Computed values

According to r2SCAN+rVV10, polar orthorhombic (Pca21) Hf0.5Zr0.5O2 with Li on 6.25% of the cation sites and compensating vacancies on 4.69% of the O sites (stress-free, one quasi-random Hf15Zr15Li2O61 cell, uniform polarization reversal through the tetragonal structure) (remark: this method missed its lab check; the polar phase is strongly distorted; real films switch at far lower fields) has a forward-switching intrinsic E$_c$, from the steepest gradient of the energy–polarization path of 4.2 MV/cm and an intrinsic coercive field from the maximum slope of the switching path, backward of 3.3 MV/cm.

At the DFT (PBEsol) level, La- and Cl-doped o-ZrO$_2$ (Pca2₁), La on 3.12% of cation sites and Cl on 1.56% of anion sites (zero stress, single Zr$_{31}$LaO$_{63}$Cl SQS, homogeneous polarization switching via Pbcm, O ions crossing the cation planes) (remark: the same calculation in r2SCAN+rVV10 missed its lab check; real films switch at far lower fields) shows a forward-switching intrinsic E$_c$, from the steepest gradient of the energy–polarization path of 14.5 MV/cm and an intrinsic coercive field from the maximum slope of the switching path, backward of 13.5 MV/cm.